cubic wolfram (W) (Pm-3n, #223), diffusion of interstitial Mn; optB86b-vdW on r²SCAN geometries (remark: not checked against measurements; activation energies built on it missed their lab check); migration energy for three-dimensional diffusion: 0.83 eV